crystal; symmetry; method; result
Ni3TeO6; R3; r2SCAN+U; net moment 0.00 μB per atom
Gd3AlVS7; P63; r2SCAN; "rms displacement at 298 K (S, c) 0.086 Å; rms displacement at 298 K (S, perpendicular to c) 0.088 Å"
lanthanum platinum silicide LaPtSi₂; Cmcm; PBEsol + spin-orbit coupling; "resistivity at 300 K (a) 18 μΩ cm; resistivity at 300 K (b) 47 μΩ cm; resistivity at 300 K (c) 20 μΩ cm"
Ba₂Ru₂As₂N; C2/m; r2SCAN; resistivity at 300 K 83.0 μΩ cm